CCSD(T)//ωB97X-D3(BJ) gives the gas-phase dissociative electron attachment e⁻ + B2(OH)4 → HOB(OH)B(O)OH⁻ + H (parent molecule: tetrahydroxydiboron) (remark: not checked against measurements) a reaction threshold energy from thermochemistry at 0 K of 1.56 eV.
scalar-relativistic r²SCAN predicts that an isolated neutral Ne–Rh atom pair (lowest electronic state found) has an energy of the highest occupied orbital at an internuclear distance of 1.1 Å of -4.21 eV, an energy of the highest occupied orbital at an internuclear distance of 1.2 Å of -4.56 eV, an energy of the highest occupied orbital at an internuclear distance of 1.3 Å of -4.48 eV, an energy of the highest occupied orbital at an internuclear distance of 1.4 Å of -3.67 eV, an energy of the highest occupied orbital at an internuclear distance of 1.5 Å of -3.42 eV and an energy of the highest occupied orbital at an internuclear distance of 1.6 Å of -4.05 eV.